PBEsol predicts that a neutral vacancy on the silicon sublattice (site 2 of 2) in Ti2Si (#157) (27-atom cell) has an electronic DOS in a window of about ±0.4 eV centered on the Fermi energy of 0.851 states/eV per atom.